First-principles data

monoclinic hafnium oxide (space group P21/c), substitutional palladium impurity at the hafnium site, q = -1, S = 1/2, approximately C1 symmetry by DD-PBE0 on HSE06 geometries → total net spin on hafnium atoms 0.02 electrons, total net spin on oxygen atoms 0.32 electrons, total net spin on palladium atoms 0.66 electrons
HfZrO4 (space group Pc), Sr on Hf's site next to Ta on Hf's site, polar orthorhombic phase, Hf and Zr in alternate (001) planes, charge -2, spin 1/2, about C1 symmetry by PBEsol on HSE06 geometries → total net spin on hafnium atoms 0.03 electrons, total net spin on oxygen atoms 0.26 electrons, total net spin on strontium atoms 0.00 electrons, total net spin on tantalum atoms 0.54 electrons, total net spin on zirconium atoms 0.18 electrons